First-principles data

Formula, Symmetry, Case, Functional, Remark, Result
Ba1 La1 Si4, "P6/mmm, no. 191", -, r2SCAN meta-GGA, -, density of states within about 0.4 eV of the Fermi level 0.550 states/eV per atom
Se1 Te1 V1, -, "two-dimensional (2D) nanosheet, two layers, turned 180°, Se over a hollow", vdW-DF, -, magnetic moment 0.28 μB per atom
Ni1 Si1 Ti1, "F4̄3m, no. 216", -, RPBE, -, hole mass (harmonic mean over directions) 1.133 m_e
CuAu-ordered Ga₂PAs, -, -, r2SCAN meta-GGA, doubtful, electron effective mass 0.33 electron masses
MoSTe, R3m, -, HSE06@PBE, -, calculated band gap 0.73 eV
In1 S1, -, "two-dimensional (2D) nanosheet, two layers, turned 180°, S over a hollow", DFT-LDA, -, calculated band gap 1.17 eV
Co1 Ta2, "Fm3̄m, no. 225", -, DFT (PBEsol), -, formation energy 0.28 eV per atom
FeCoPt2B4, Pm, -, vdW-DF-cx, doubtful: it includes the strain energy of another functional's geometry, formation energy -0.21 eV per atom
Ge2Sb2S5, -, "sheet, two layers, turned 180°, S over S", PBE0@PBE, -, ionization energy 5.95 eV
Co1 Cu1 Pt1 Ti1, "Pmmm, no. 47", -, DFT (PBE), -, calculated band gap 0.00 eV
SiGe, I-4m2, 3 + 3 superlattice, LAK, -, volume 22.1 Å³ per atom
Cr2 Se2 Te1, -, "two-dimensional (2D) nanosheet, two layers, parallel, Te over a deeper Se", r2SCAN+rVV10, -, largest spin moment on one atom 3.251 μB